| crystal | system | method | remark | thermochemical threshold energy at 0 K [eV] |
|---|---|---|---|---|
| the gas-phase dissociative ionization e⁻ + ZrF2Cl2 → ZrF2Cl + Cl⁺ + 2 e⁻ | - | r2SCAN-D4//ωB97X-D3(BJ) | not checked against measurements | 18.08 |
| gas-phase dissociative electron attachment e⁻ + Te(tBu)2 → Te(tBu)⁻ + tBu | - | PBE0-D3(BJ)//ωB97X-D3(BJ) | not checked against measurements | 0.08 |
| gas-phase dissociative ionization e⁻ + CuCp(PF3) → CuCp + PF3⁺ + 2 e⁻ | - | B2GP-PLYP-D3(BJ)//ωB97X-D3(BJ) | not checked against measurements | 13.34 |
| H⁻ production by DEA to gas-phase GeH3(NH2) with GeH2(NH2) as the neutral fragment | - | ωB97M-V//ωB97X-D3(BJ) | not checked against measurements | 2.64 |
| the gas-phase dissociative electron attachment e⁻ + InH2(OMe) → InH(OMe)⁻ + H | - | PBE0-D3(BJ)//ωB97X-D3(BJ) | not checked against measurements | 1.05 |
| gas-phase ion-pair formation e⁻ + [InH3]2 → InH3⁺ (as loosely held pieces) + InH3⁻ + e⁻ | - | PBE0-D3(BJ)//ωB97X-D3(BJ) | not checked against measurements | 9.85 |
| Rh(CO)2⁺ formation from gas-phase RhCl(CO)2 (e⁻ + RhCl(CO)2 → Rh(CO)2⁺ + Cl + 2e⁻) | - | ωB97M-V//ωB97X-D3(BJ) | not checked against measurements; a ground state's spin is unsure | 11.33 |
| the gas-phase dissociative electron attachment e⁻ + Sn(NEtMe)2 → Sn(NEtMe)⁻ + NEtMe | - | B2GP-PLYP-D3(BJ)//ωB97X-D3(BJ) | not checked against measurements | 2.00 |
| the gas-phase ion-pair formation e⁻ + Rh(hfac) → Rh⁺ + hfac⁻ + e⁻ | hfac: hexafluoroacetylacetonato | PBE0-D3(BJ)//ωB97X-D3(BJ) | not checked against measurements; a ground state's spin is unsure; an atom's spin-orbit lowering may be too small | 7.19 |
| RuF2Cl⁻ formation by electron attachment to gas-phase RuF2Cl2 with loss of a neutral chlorine atom | - | B2GP-PLYP-D3(BJ)//ωB97X-D3(BJ) | not checked against measurements; a ground state's spin is unsure | -0.96 |
| InF2⁺ formation from gas-phase InF2Br (e⁻ + InF2Br → InF2⁺ + Br + 2e⁻) | - | CCSD(T)//ωB97X-D3(BJ) | not checked against measurements | 12.15 |
| gas-phase dissociative electron attachment e⁻ + Ti(NH2)(NMe2) → Ti(NMe2)⁻ + NH2 | - | CCSD(T)//ωB97X-D3(BJ) | not checked against measurements; a structure keeps a stray imaginary mode | 3.38 |